Crystal & Space group & System & Theory & Remark & Result \\
\hline
gas-phase protolysis Ru(MeCp)2 + HCOOH → Ru(HCOO)(MeCp) + MeCpH & - & MeCpH: 1-methylcyclopentadiene & PBE0-D3(BJ)//ωB97X-D3(BJ) & the same calculation in ωB97M-V missed its lab check on activation energies; the saddle lies below the separated products & enthalpy of activation at 298 K (singlet pathway, from separated reactants) 170.8 kJ mol⁻¹ \\
SiH2I2 adsorbed on Si-terminated TaSi2(10-12) precovered with 9.2 Cl per nm² & - & 1.53 nm² cell & optB88-vdW//rev-vdW-DF2 & the same calculation in rev-vdW-DF2 missed its lab check on clean surfaces; the surface itself rearranges; the layer rearranges into a lower form than its reference; it may split as it lands; may include a further rebuilding of the surface; the layer is metastable & E_ad (negative = bound) -0.48 eV \\
BN & F-43m & N on B's site, net spin 0 μB at charge 0 and 1 μB at charge -1 & DD-r2SCAN & - & total mass-weighted distortion ΔQ (0/-1) 1.88 amu^½ Å; largest shift in atomic position between the relaxed 0 and -1 charge states 0.32 Å \\
perovskite BaZrO3:Al,F (1 Al_Zr + 1 F_O per 8 f.u.) & - & most stable configuration found, fully relaxed, P4 symmetry, pseudocubic a ≤ b ≤ c, clamped single-domain values at 0 K & DFT-PBEsol & the same calculation in r2SCAN+rVV10 missed its lab check; its symmetry isn't settled & average total (electronic + ionic) dielectric constant 46.5; static dielectric constant ε_0 in the a direction 44.6; b-axis static k value 44.6; static relative permittivity along the c axis 50.4 \\
the reaction HI* → H* + I* on Ir(111) precovered with 7.8 CO per nm² & - & 1.03 nm² cell & harmonic transition-state theory on optB88-vdW//rev-vdW-DF2 & the same calculation in rev-vdW-DF2 missed its lab check on clean surfaces' barriers; the layer rearranges into a higher form than its reference, and a lower one may exist; the saddle is mainly another motion than the bond's breaking & log10 k_b (s⁻¹ per site, unit coverages) at 300 °C -0.6 \\
monoclinic ZrO2 & P2_1/c & ruthenium on the zirconium site (Ru_Zr), charge -3, spin 1/2, about C1 symmetry, nucleus: O with 3 Zr at 2.07 to 2.16 Å, 2.99 Å from the atom with the most spin & DFT-HSE06 & this charge is never the stable one & isotropic hyperfine parameter a for ¹⁷O -17.9 MHz; ¹⁷O anisotropic HFCC A_aniso (A∥ = A_iso + 2A_aniso) -3.24 MHz; e²qQ/h for ¹⁷O -0.42 MHz; η_Q 0.25; Voronoi spin population of the atom 0.027 electrons; spin-up minus spin-down s occupation in the atom's PAW sphere 0.002 electrons \\
bare Si(111), with adatoms and rest atoms (2×2) & - & surface Si atom (bonded to 4 Si; 1.0 Å below the adsorbate-free surface's top heavy atom) beside reacted AlMe2Cl (split into CH3AlCl (on Si) and CH3 (on Si)), coverage 0.65 per nm² & HSE06 ΔSCF on r2SCAN+rVV10 geometries & its lab check passed, but had no case like this; the real surface's full reconstruction is left out; other products may be lower & E_B(Si 2p3/2) (adsorbate-free surface E_vac = 0, calibrated to one experimental line) 104.55 eV; binding energy offset of the silicon 2p3/2 photoemission peak from the substrate's own peak 0.45 eV \\
an O vacancy near the interface of Al2O3 on In-terminated InAs(001) & - & 0.2 Å into the InAs from interface 2, the lower cation-terminated (001) face of InAs against Al2O3, at a site bonded to 1 Al + 2 In & DFT-HSE06 & one site in one model; shallow levels aren't counted; includes a wider rearrangement of the stack & charge state stable throughout the band gap of InAs 2 e \\